- NiSnF6 [R-3], -3% uniaxial strain along [0001]: DFT-r2SCAN magnetic moment 0.25 μB/atom
- double perovskite BiErBa$_2$O$_6$: LDA+U volume 15.2 Å³/atom
- Pt$_3$HfS$_8$ [P$\bar{3}$m1, trigonal]: rVV10 volume 20.1 Å³/atom
- SnMoHf [I4mm, tetragonal]: DFT-PBEsol bulk modulus 159 GPa
- P$_2$SSe$_2$ [C2/m, monoclinic]: DFT (LDA) (remark: doubtful: it relaxed to a cell whose proportions differ from the given one's by over 8%) electron effective mass 0.16 m_e
- Pt [P63/mmc]: DFT-PBEsol (remark: without LO-TO splitting) highest zone-center phonon 190 cm-1
- Al$_7$Nb [Fm$\bar{3}$m, cubic]: PET-OMat-S (machine-learned potential) (remark: without LO-TO splitting) highest zone-center phonon 337 cm-1
- Ni$_3$Zr$_5$ [P4/mmm, tetragonal]: PET-OMat-S (machine-learned potential) bulk modulus 113 GPa
- Ga$_3$InP$_4$ [P3m1, trigonal], -1.2% (10$\bar{1}$0) biaxial strain: DFT-PBEsol computed smallest direct gap 0.714 eV
- MgSc2ZrN4 [I-42m]: DFT-PBEsol electron effective mass 1.49 m_e
- TiMoSe3Te [P3m1]: rVV10 formation energy -0.66 eV/atom
- TaRuNi4 [F-43m]: DFT-r2SCAN (remark: doubtful) lowest optical phonon at the zone centre (negative if imaginary) 115.0 cm⁻¹
- Ta4GeSi [I422], on the lattice of Hf4GeSi: DFT-PBEsol resistivity from phonons at 300 K (in the basal plane) 101.4 μΩ cm, resistivity from phonons at 300 K (along c) 55.75 μΩ cm, electron-phonon coupling constant λ 0.736, electrons' mean free path at 300 K 2.473 nm
- AuRbSe$_2$O$_8$ [P$\bar{1}$, triclinic]: DFT-PBEsol bulk modulus 13 GPa
- Ti2In2N [R-3m]: DFT-r2SCAN lowest optical phonon at the zone centre (negative if imaginary) 58.16 cm⁻¹
- Ag$_2$AuNi$_5$ [Fmm2, orthorhombic]: DFT-PBEsol bulk modulus 181 GPa
- GaSrH$_5$ [P2$_1$, monoclinic]: DFT (LDA) volume 10.9 Å³/atom
- IrW [P4/mmm, tetragonal]: OFR2 density of states within about 0.2 eV of the Fermi level 0.443 states/eV per atom, mean Fermi velocity 7.652 10⁵ m/s
- RbCsGeBr$_4$ [I4mm, tetragonal], +1% (110) biaxial strain: r2SCAN+D3(BJ)-ATM lowest optical phonon at the zone centre (negative if imaginary) -52.98 cm⁻¹, mean electronic relative permittivity 4.661, long-wavelength refractive index (mean over directions) 2.159
- Cd4SSe2Te [I-42m]: rVV10 computed band gap 0.38 eV
- hexagonal SnMn$_3$: HSEsol computed band gap 0.00 eV [measured: band gap = 0 eV (a metal, no gap)]
- PdLaSi [P$\bar{6}$m2, hexagonal], -1.2% axial strain in the [1$\bar{1}$00] direction: PET-MAD-S 1.6 (machine-learned potential) energy relative to the unstrained cell 0.600 meV/atom, uniaxial stress, positive in tension -0.778 GPa
- K3NaTe4O10 [Pm]: AM05 hole mass (harmonic mean over directions) 2.633 m_e
- YTlSe2 [R-3m]: HISS volume 29.0 Å³/atom